With r²SCAN, we obtain for a neutral aluminum vacancy defect (Vac_Al) in AlCoIrTa (space group P4mm) (32-atom cell) an average DOS within approximately ±0.4 eV of the Fermi level of 0.666 states/eV per atom.